First-principles data

GGA-PBEsol predicts that a two-dimensional structure of Ge4H (outermost H replaced by Br) has a VBM depth below vacuum of 5.42 eV. PBE+D3(BJ) gives a two-dimensional structure of Bi2InSb3Te9 (#8) (1L) (remark: doubtful) a VBM depth below vacuum of 4.97 eV. GGA-PBE gives ordered Al0.5Ga0.5N (100) (#29) (thickness t = 13.7 Å) a VBM depth below vacuum of 5.64 eV. GGA-PBEsol gives the (11-20) surface of zinc hafnium oxide ZnHfO3 (#161) (thickness t = 10.6 Å) a VBM depth below vacuum of 6.77 eV.